Computed values

At the PBE level, TiMo (Cmmm) (+0.5% biaxial strain in the (001) plane) shows a longest Ti–neighbour distance in the first coordination sphere of 3.194 angstrom and an ε$_⊥$ (normal to the (001) plane) of -0.512 %.